Computed values

Compound, Space group, Functional, Remark, Energy of mixing from W and Ag in the Im-3m structure [meV/atom]
AgW3, "Fm-3m, #225", EAM (force field), doubtful: the cell and its end members may not have kept one structure, 477.8